DFT results

Crystal & Space group & Case & lab value & Method & Remark & Result \\
\hline
Sr2AgInO4 & P4/mmm & on the lattice of Ba2AgInO4 & - & DFT (PBE) & doubtful & mean electronic relative permittivity 4.521; long-wavelength refractive index (mean over directions) 2.126 \\
Al2S3 & R-3c & on the lattice of Fe2S3 & unstrained Al2S3 (α, P61): band gap 4.1 eV (300 K) & DFT (PBE) & - & calculated smallest direct gap 1.789 eV \\
Nb3 O8 Zr1 & I-42m, no. 121 & - & - & DFT (PBEsol) & - & energy of formation -2.7 eV per atom \\
Sr2HfTiO6 & I4/m & +1% biaxial strain in the (110) plane & - & DFT (PBEsol) & - & lattice constant c 8.130 Å; density 6.452 g/cm³; mean distance to the nearest neighbour 2.103 Å; shortest distance from Sr to its first shell of neighbours 2.607 Å; longest distance from Sr to its first shell of neighbours 3.119 Å; strain normal to the (110) plane -0.557 % \\
B8 Cr1 Fe1 & P2/m, no. 10 & - & - & DFT (PBEsol) & - & calculated band gap 0.0 eV \\
Mo2 Re2 S5 Se3 & Pm, no. 6 & +1.5% shear strain between [010] and [001] & - & PBE+D3(BJ) & doubtful: the cells may differ in a second way, such as a distortion that only some of them made, so their differences needn't come from the stated change & density of states within about 0.4 eV of the Fermi level 0.453 states/eV per atom; energy relative to the unstrained cell 0.910 meV/atom \\
β-LiAl & Fd-3m & - & a = 6.37 Å (δ, cubic), density 1.725 g/cm³ (δ, cubic) & DFT (PBEsol) & - & lattice constant a 6.313 Å; density 1.791 g/cm³; mean distance to the nearest neighbour 2.733 Å \\
Hf2 Se3 Te3 V1 & P3m1, no. 156 & - & - & PBE+D3(BJ) & - & calculated band gap 0.0 eV \\
Pt2 S6 Sn1 & P-31m, no. 162 & -2% biaxial strain in the (0001) plane & - & DFT-LDA & doubtful & mean electron mass 0.63 electron masses \\
Co1 Cu2 & I4/mmm, no. 139 & +2% biaxial strain in the (110) plane, other dimensions held & - & vdW-DF-cx & - & density of states within about 0.2 eV of the Fermi level 0.857 states/eV per atom; mean Fermi velocity 3.471 10⁵ m/s; spin polarisation near the Fermi level -63.35 %; largest spin moment on one atom 1.579 μB; energy relative to the unstrained cell 10.89 meV/atom; mean in-plane stress, positive in tension 7.228 GPa \\
Pt2Pd2GeSi3 & Pm & - & - & PET-OMat-S (machine-learned potential) & - & volume 16 Å³ per atom \\
I1 Lu1 P1 Tl1 & R3m, no. 160 & - & - & PBE+D3(BJ) & - & lowest optical phonon at the zone centre (negative if imaginary) 47.60 cm⁻¹ \\
Al2 Ga1 O6 Sc1 & R3, no. 146 & - & - & DFT-LDA & doubtful: it includes the strain energy of another functional's geometry & energy of formation -3.2 eV per atom \\
TaW2N3 & R32 & - & - & DFT (PBEsol) & - & calculated band gap 0.0 eV \\
Mg3SnSe2Te2 & Pmmm & - & - & PET-MAD-S 1.6 (machine-learned potential) & - & lowest optical phonon at the zone centre (negative if imaginary) -99.50 cm⁻¹ \\
B2 N1 P1 & P3m1, no. 156 & - & - & DFT (PBEsol) & without LO-TO splitting & top optical phonon 961 cm⁻¹ \\